Simulation summary

interstitial H near the interface of SiO2 on GaN(1-100) (1.3 Å into the GaN from interface 2, bonded to 1 N at charge +1, bonded to 3 Ga at charge -1) was studied in HISS (remark: one site in one model; its depth differs with its charge; the same calculation in HSE06 missed its lab check), where its Et − Ev (+1/-1), GaN equals 3.51 eV.